Computed values

crystal & space group & system & experiment & functional & remark & result \\
\hline
Ba2NiPtO6 & R-3m & - & - & r²SCAN+U & the magnetic order is undecided & largest atomic moment 1.61 μB; magnetisation 0.18 T; size of the spin polarisation at Fermi level 35 %; lead of parallel spins over the best other order -20 meV per magnetic atom \\
Cs2GeCl4 & P21212 & (001) surface & - & r²SCAN+rVV10 & - & surface energy 0.19 J/m2 \\
SnO & P6$_{3}$mc & - & SnO (P4/nmm): band gap = 0.7 eV (indirect, optical absorption) & DFT-HSE06 & - & theoretical band gap 1.92 eV \\
CdSc$_{2}$Te$_{4}$ & Fd$\bar{3}$m & - & - & DFT-HSE06 & - & theoretical least direct gap 0.52 eV \\
Tl$_{6}$Cd$_{2}$Br$_{3}$Cl$_{7}$ & Cm & - & - & r²SCAN+rVV10 & - & volume 28.9 Å³/atom \\
Ca$_{3}$MgTi$_{2}$O$_{8}$ & P2$_{1}$/c & - & - & DFT-HSE06 & - & theoretical least direct gap 6.14 eV \\
Zr$_{3}$O$_{3}$N$_{2}$ & C2/c & - & - & DFT-r2SCAN & - & shear modulus 51 GPa; Young's modulus 125 GPa \\
Nb8O & Fmmm & (001) surface & - & DFT-r2SCAN & - & surface energy 2.25 J/m2 \\
Rb$_{2}$BeSiTe$_{2}$Se$_{2}$ & C2/c & - & - & DFT-PBEsol & - & energy of formation -0.74 eV/atom \\
MnNi5 & Cmmm & - & - & DFT-r2SCAN & - & bulk modulus 197 GPa \\
RbZr$_{3}$CoP$_{2}$S$_{2}$ & R$\bar{3}$m & - & - & DFT-r2SCAN & - & bulk modulus 97 GPa \\
(100)-oriented Si$_{3}$CO$_{4}$ surface & Cmcm & - & - & DFT-r2SCAN & - & ionization energy 6.35 eV \\
Sc$_{2}$Ta$_{2}$Ni$_{2}$Pt$_{3}$ & I4/mmm & neutral V$_{\mathrm{Ni}}$, Ni-rich limit & - & DFT-r2SCAN & - & defect formation energy 1.75 eV \\
(311)-oriented C54 NbSi$_{2}$ surface & - & slab: large & - & BEEF-vdW, on RPBE's structures & - & adsorption energy of H by BEEF-vdW -0.04 eV \\
Fe$_{2}$Cr$_{4}$O$_{15}$ & P1 & - & - & r²SCAN+U+rVV10 & - & largest atomic moment 3.97 μB; magnetisation 0.00 T; lead of parallel spins over the best other order -8 meV per magnetic atom \\
CsCu3Co4Mn2O12 & P-1 & - & - & r²SCAN+U & the magnetic order is undecided & net moment 0.27 μB/atom \\
Hg3ScHf5N5 & P3m1 & - & - & DFT-r2SCAN & - & energy above competing phases 53 meV/atom; cohesive energy 5.81 eV/atom; states at Fermi level 0.25 per eV per atom \\
HgSO$_{4}$ & Pmn2$_{1}$ & - & formation enthalpy = -704.17 kJ/mol (298 K) & DFT-HSE06 & - & energy of formation -1.07 eV/atom \\
HfNi$_{4}$Cu & P6$_{3}$mc & - & - & DFT-r2SCAN & - & root-mean-square Fermi velocity 1.84 10⁵ m/s; plasma frequency along a 2.49 eV; plasma frequency along b 2.49 eV; plasma frequency along c 2.09 eV \\
(331)-oriented NbMnCo$_{2}$ surface & Fm$\bar{3}$m & - & - & DFT-r2SCAN & - & surface energy 2.82 J/m2 \\
Li$_{2}$Co$_{12}$Ni$_{7}$ & P3m1 & - & - & a learned potential, on slabs that it relaxed and DFT didn't & - & mean surface energy of the equilibrium shape, from slabs that a learned potential relaxed and DFT didn't 1.57 J/m²; share of the equilibrium shape on its main form of face, from slabs that a learned potential relaxed and DFT didn't 52 %; flatness of the equilibrium shape, from slabs that a learned potential relaxed and DFT didn't 2.19; elongation of the equilibrium shape, from slabs that a learned potential relaxed and DFT didn't 1; sphericity of the equilibrium shape, from slabs that a learned potential relaxed and DFT didn't 0.79 \\
AlTa$_{2}$O$_{6}$ & P4$_{2}$/mnm & - & - & DFT-r2SCAN & - & energy of formation -3.07 eV/atom \\
rhombohedral NdAlO$_{3}$ & - & element: O, temperature: 1200, vacancies: 1 & - & PET-OMat corrected by r²SCAN+U, by classical dynamics & - & log10 of O's tracer diffusion coefficient (or its upper limit) at 1200 K with 1% of its sites empty, in dynamics under a potential corrected by DFT -7.23 cm²/s; log10 of O's ionic conductivity (or its upper limit) at 1200 K with 1% of its sites empty, in dynamics under a potential corrected by DFT -1.65 S/cm; activation energy of O's diffusion with 1% of its sites empty, in dynamics under a potential corrected by DFT 0.73 eV \\
CsGeSe2 & C2/m & - & - & r²SCAN+rVV10, without spin-orbit coupling, averaged at 300 K, over all directions & - & mean hole mass 4.00 mₑ \\